DFT results

Task: estimate the LDA result for Ag2MgZn3 [Cmcm, No. 63] (remark: doubtful: the cell and its end members may not have kept one structure).
Answer: mixing enthalpy with respect to P63/mmc AgZn2 and P63/mmc AgMg2 -13.04 meV/atom